{"formula": "GaSbSe3", "sg": "Cc, no. 9", "xc": "DFT (PBEsol)", "density [g/cm³]": 5.321, "mean distance to the nearest neighbour [Å]": 2.463, "lattice constant a [Å]": 10.62, "lattice constant b [Å]": 7.346, "lattice constant c [Å]": 7.125, "β of the conventional cell [°]": 105.8}